We ran r²SCAN on the point defect W<sub>i</sub> in dititanium nitride (Ti<sub>2</sub>N) (P4<sub>2</sub>/mnm, no. 136) (remark: not checked against measurements; it pushes an atom of Ti off its site) and found that its impurity formation energy of W with μ_W = E<sub>bulk</sub>(W) is 6.50 eV.

When F bound to the Cu vacancy in copper dialuminide (CuAl<sub>2</sub>) (I4/mcm, no. 140) (F coordinated by 2 Al, vacancy formation energy included, F referenced to F<sub>2</sub> gas and removed Cu to elemental Cu) is calculated with PBEsol on rescaled r2SCAN geometries (remark: not checked against measurements; a site further from the vacancy may bind it more), the solution energy E<sub>sol</sub> excluding zero-point energy is -1.66 eV and the E<sub>sol</sub> incl. r2SCAN ZPE is -1.64 eV.

We ran optB86b-vdW on r2SCAN geometries on the point defect Cu<sub>Zr</sub> in zirconium monocarbide (ZrC) (Fm-3m, no. 225) (remark: not checked against measurements) and found that its solution energy of Cu relative to bulk Cu and bulk Zr is 7.06 eV.

We ran r²SCAN on Bi_i in amorphous Si<sub>3</sub>N<sub>4</sub> (total charge -1, E<sub>F</sub> halfway between the band edges, sample mean over cells with the metal at each cell's lowest-energy site) (remark: not checked against measurements; a learned potential made the glass; the guest binds to a flaw of the glass in some cells) and found that its solution energy with bulk bismuth as the reference state is 4.11 eV and its solution energy referenced to the isolated Bi atom is 1.83 eV.

When Ru_i in amorphous W<sub>36</sub>Si<sub>14</sub>N<sub>50</sub> (relaxed from the largest voids, site-averaged) is calculated with PBEsol on r2SCAN geometries (remark: not checked against measurements; a learned potential made the glass; the glass settled further at some sites), the solution energy with bulk ruthenium as the reference state is 0.68 eV.

When the bound vacancy–nitrogen pair in cobalt (Co) (Fm-3m, no. 225) (FM, N with 5 Co neighbors, vacancy formation energy included, N chemical potential from NH<sub>3</sub>/H<sub>2</sub>) is calculated with r2SCAN on rescaled RPBE geometries (remark: not checked against measurements; this functional tends to overestimate metals' moments), the solution energy E<sub>sol</sub> excluding zero-point energy is 3.22 eV and the energy of solution E<sub>sol</sub> corrected for zero-point vibrations using RPBE frequencies is 2.80 eV.

When an extra La atom in amorphous SiO2 with one OH group to six Si (charge +3, Fermi level at mid-gap, mean over cells' lowest sites) is calculated with DD-PBE0 on r2SCAN geometries (remark: not checked against measurements; the glass is a bond-switching model), the solution energy referenced to the isolated La atom is -6.87 eV.

We ran r2SCAN+rVV10 on one Xe atom in Si<sub>42</sub>C<sub>10</sub>O<sub>64</sub> model of amorphous silicon oxycarbide containing 9 at.% carbon and no hydrogen (deepest energy well in a single cell, centered 3.46 Å from the closest atom of the undisturbed matrix, with a closest contact of 3.49 Å between Xe and O) (remark: not checked against measurements; the glass is a bond-switching model) and found that its incorporation energy E<sub>inc</sub> (free-gas reference, negative means bound) is -0.43 eV and its ZPE correction to the solution energy is 0.01 eV.

We ran r²SCAN on the point defect H<sub>i</sub> in palladium (Pd) (Fm-3m, no. 225) (most stable site with zero-point energy, H next to 6 Pd, H taken from H2 gas) (remark: run without spin, though r2SCAN would give the crystal moments) and found that its solution energy E<sub>sol</sub> including zero-point energy is -0.17 eV.

We ran r²SCAN on Cu_i in amorphous NbN (relaxed from the largest voids, site-averaged) (remark: not checked against measurements; a learned potential made the glass; the glass settled further at some sites) and found that its solution energy with bulk copper as the reference state is 0.56 eV.

We ran r²SCAN on an extra Sn atom in amorphous Ti42Si8N50 (relaxed from the largest voids, mean over sites) (remark: not checked against measurements; a learned potential made the glass; the glass settled further at some sites) and found that its solution energy with bulk tin as the reference state is 0.81 eV.

When an extra Sc atom in hydrogenated amorphous silicon carbonitride (SiCN:H) with 39% H (charge +1, Fermi level at mid-gap, mean over cells' lowest sites) is calculated with r²SCAN (remark: not checked against measurements; the glass is a bond-switching model), the solution energy with bulk scandium as the reference state is -0.83 eV and the solution energy referenced to the isolated Sc atom is -4.84 eV.

When one HF molecule in organosilicate glass (SiCOH) with CH2 as a quarter of its bridges (modelled as Si32C16O48H32) (at one cell's lowest site, centred 2.38 Å from the nearest atom of the undisturbed glass, closest contact H to O 1.61 Å) is calculated with rev-vdW-DF2 on r2SCAN+rVV10 geometries (remark: not checked against measurements; the glass is a bond-switching model), the incorporation energy E<sub>inc</sub> (free-gas reference, negative means bound) is -0.47 eV.

When one N2 molecule in low-density a-SiO<sub>2</sub> (deepest energy well in a single cell, centered 3.26 Å from the closest atom of the undisturbed matrix, with a closest contact of 3.26 Å between N and O) is calculated with r2SCAN on r2SCAN+rVV10 geometries (remark: not checked against measurements; the glass is a bond-switching model), the incorporation energy E<sub>inc</sub> (free-gas reference, negative means bound) is -0.09 eV.

When the point defect F<sub>i</sub> in titanium disilicide (TiSi<sub>2</sub>) (Fddd, no. 70) (most stable site without zero-point energy, F next to 1 Si and 2 Ti, host Si displaced off the lattice sites, F taken from HF with release of H2) is calculated with r²SCAN (remark: not checked against measurements), the solution energy E<sub>sol</sub> excluding zero-point energy is 2.66 eV.

When the point defect C<sub>i</sub> in titanium aluminide (TiAl) (P4/mmm, no. 123) (most stable position, C coordination: 2 Al + 4 Ti, C precursor: CH<sub>4</sub>, by-product: H<sub>2</sub>) is calculated with PBEsol on rescaled r2SCAN geometries (remark: not checked against measurements; run without spin, though r2SCAN would give the crystal moments), the solution energy E<sub>sol</sub> excluding zero-point energy is 0.54 eV and the E<sub>sol</sub> incl. r2SCAN ZPE is 0.00 eV.

When one Ne atom in hydrogenated a-SiCN containing 21 atom % H (Si<sub>46</sub>N<sub>32</sub>C<sub>26</sub>H<sub>28</sub> supercell) (deepest energy well in a single cell, centered 2.6 Å from the closest atom of the undisturbed matrix, with a closest contact of 2.61 Å between Ne and H) is calculated with r2SCAN on r2SCAN+rVV10 geometries (remark: not checked against measurements; the glass is a bond-switching model), the incorporation energy E<sub>inc</sub> (free-gas reference, negative means bound) is -0.05 eV.

When Ga_i in amorphous Si<sub>3</sub>N<sub>4</sub> (charge state 0, averaged over the lowest-energy site in each cell) is calculated with r2SCAN+rVV10 on r2SCAN geometries (remark: not checked against measurements; a learned potential made the glass; the guest binds to a flaw of the glass in some cells; charge or spin leaves the guest in some cells), the solution energy with bulk gallium as the reference state is 1.41 eV and the solution energy referenced to the isolated Ga atom is -1.62 eV.

We ran RPBE on rescaled r2SCAN geometries on N bound to the Rh vacancy in rhodium silicide (RhSi) (Pnma, no. 62) (N coordination: 3 Si + 1 Rh, incl. E<sub>f</sub> of the Rh vacancy, μ_N from N<sub>2</sub>(g), μ_Rh from elemental Rh) (remark: not checked against measurements) and found that its solution energy E<sub>sol</sub> excluding zero-point energy is 3.11 eV and its E<sub>sol</sub> incl. r2SCAN ZPE is 3.14 eV.

When one Ar atom in amorphous SiOCN with 11 at.% H (Si<sub>40</sub>O<sub>40</sub>N<sub>18</sub>C<sub>10</sub>H<sub>14</sub> model) (deepest energy well in a single cell, centered 2.78 Å from the closest atom of the undisturbed matrix, with a closest contact of 2.78 Å between Ar and H) is calculated with r2SCAN+rVV10 (remark: not checked against measurements; the glass is a bond-switching model), the incorporation energy E<sub>inc</sub> (free-gas reference, negative means bound) is -0.28 eV and the ZPE correction to the solution energy is 0.01 eV.

When an extra Al atom in amorphous Al2SiO5 (charge 0, mean over cells' lowest sites) is calculated with r2SCAN+rVV10 on r2SCAN geometries (remark: not checked against measurements; a learned potential made the glass), the solution energy with bulk aluminum as the reference state is 1.05 eV and the solution energy referenced to the isolated Al atom is -2.69 eV.

When one CO2 molecule in amorphous Si4O5N2 (at one cell's lowest site, centred 2.58 Å from the nearest atom of the undisturbed glass, closest contact C to O 2.68 Å) is calculated with r2SCAN on r2SCAN+rVV10 geometries (remark: not checked against measurements; a learned potential made the glass; for the intact gas, which may also react with the glass), the incorporation energy E<sub>inc</sub> (free-gas reference, negative means bound) is 0.04 eV.

When the point defect P<sub>i</sub> in ruthenium metal (Ru) (P6<sub>3</sub>/mmc, no. 194) (most stable position, P coordination: 6 Ru, P source: P2(g)) is calculated with r2SCAN+rVV10 on rescaled r2SCAN geometries (remark: not checked against measurements; the small cell strains the interstitial, raising its energy), the solution energy E<sub>sol</sub> excluding zero-point energy is 2.35 eV and the E<sub>sol</sub> incl. r2SCAN ZPE is 2.41 eV.

When the point defect Na<sub>Si</sub> in molybdenum disilicide (MoSi<sub>2</sub>) (I4/mmm, no. 139) is calculated with r²SCAN (remark: not checked against measurements; may not be converged with the cell's size), the solution energy of Na relative to bulk Na and bulk Si is 3.36 eV.

When one Cl2 molecule in BPSG oxide with atomic ratios B/Si = 3/14 and P/Si = 2/14 (simulation cell Si<sub>28</sub>B<sub>6</sub>P<sub>4</sub>O<sub>75</sub>) (deepest energy well in a single cell, centered 3 Å from the closest atom of the undisturbed matrix, with a closest contact of 2.94 Å between Cl and O) is calculated with rev-vdW-DF2 on r2SCAN+rVV10 geometries (remark: not checked against measurements; the glass is a bond-switching model), the incorporation energy E<sub>inc</sub> (free-gas reference, negative means bound) is -0.55 eV.

We ran r2SCAN+rVV10 on r2SCAN geometries on Cu_i in amorphous Al<sub>2</sub>SiO<sub>5</sub> (total charge -1, E<sub>F</sub> halfway between the band edges, sample mean over cells with the metal at each cell's lowest-energy site) (remark: not checked against measurements; a learned potential made the glass) and found that its solution energy with bulk copper as the reference state is 3.29 eV and its solution energy referenced to the isolated Cu atom is -0.85 eV.

We ran PBEsol on r2SCAN geometries on an extra Cu atom in organosilicate glass (SiCOH) with one methyl group to three Si (total charge +1, E<sub>F</sub> halfway between the band edges, sample mean over cells with the metal at each cell's lowest-energy site) (remark: not checked against measurements; the glass is a bond-switching model) and found that its solution energy with bulk copper as the reference state is 2.35 eV and its solution energy referenced to the isolated Cu atom is -1.73 eV.

We ran r²SCAN on the point defect Cl<sub>i</sub> in titanium trialuminide (TiAl<sub>3</sub>) (I4/mmm, no. 139) (ground-state configuration, 3 Al and 2 Ti around Cl, matrix Al forced out of lattice positions, Cl supplied by HCl with loss of H<sub>2</sub>) (remark: not checked against measurements) and found that its solution energy E<sub>sol</sub> excluding zero-point energy is 4.66 eV and its solution energy E<sub>sol</sub> including zero-point energy is 4.67 eV.

We ran r²SCAN on Mg_i in amorphous Ta<sub>2</sub>N (relaxed from the largest voids, site-averaged) (remark: not checked against measurements; a learned potential made the glass; the glass settled further at some sites) and found that its solution energy with bulk magnesium as the reference state is 0.65 eV.

We ran r2SCAN on r2SCAN+rVV10 geometries on one triplet O2 molecule in amorphous Si2N2O (at one cell's lowest site, centred 3.23 Å from the nearest atom of the undisturbed glass, closest contact O to O 3.07 Å) (remark: not checked against measurements; a learned potential made the glass; the search can miss sites where the gas takes an electron or reacts) and found that its incorporation energy E<sub>inc</sub> (free-gas reference, negative means bound) is -0.11 eV.

We ran PBEsol on r2SCAN geometries on one excess Li atom in hydrogenated a-SiCN at 39 at.% H (total charge +1, E<sub>F</sub> halfway between the band edges, sample mean over cells with the metal at each cell's lowest-energy site) (remark: not checked against measurements; the glass is a bond-switching model; the glass settled further in some cells) and found that its solution energy with bulk lithium as the reference state is -0.57 eV and its solution energy referenced to the isolated Li atom is -2.25 eV.

We ran r²SCAN on F bound to the Ta vacancy in tantalum mononitride (TaN) (P-62m, no. 189) (lowest-energy Ta site, F coordinated by 3 Ta and 6 N, vacancy formation energy included, F referenced to F<sub>2</sub> gas and Ta to the pure element) (remark: not checked against measurements) and found that its solution energy E<sub>sol</sub> excluding zero-point energy is 0.11 eV and its solution energy E<sub>sol</sub> including zero-point energy is 0.16 eV.